Simulation summary

## Na3HI2 in C2/c
DD-r2SCANH with spin-orbit coupling results
calculated bandgap energy: 6.49 eV

## ZnB6N6 in Cm
HSE06 hybrid DFT results
calculated bandgap energy: 0.00 eV